Calculated properties

TaMoC2 (R-3m) | RPBE | density of electronic states g(E) within roughly 0.2 eV on either side of the Fermi level: 0.459 states/eV per atom | Fermi-surface average of vF: 5.492 10⁵ m/s
TaInS2 (P-6m2), uniaxial strain ε = +1% along [1-100] | PBEsol | mean ε_trans: -0.157 %